Computed values

Task: estimate the DFT-r2SCAN result for a Cu4Al(100) slab [P213, No. 198].
Answer: specific surface energy 1.81 J/m²